formula & case & method & remark & result \\
\hline
monoclinic ZrO$_{2}$ & carbon–strontium defect pair (C$_{O}$–Sr$_{Zr}$), charge +2, on the O site with 3 Zr at 2.05 to 2.16 Å, atom: Sr with 6 O at 2.34 to 2.48 Å and 1 C at 2.95 Å, part of the defect & PBEsol ΔSCF on r²SCAN geometries & such values missed their lab check, which had only other elements & core-level Sr 3d binding-energy shift (relative to Sr on Zr's site at charge -2) 1.85 eV \\
monoclinic HfO$_{2}$ & strontium–tungsten defect pair (Sr$_{Hf}$–W$_{Hf}$), charge 0, atom: Sr with 7 O at 2.27 to 2.49 Å, part of the defect & PBEsol ΔSCF on r²SCAN geometries & such values missed their lab check, which had only other elements & core-level Sr 3d binding-energy shift (relative to Sr on Hf's site at charge -2) 0.62 eV \\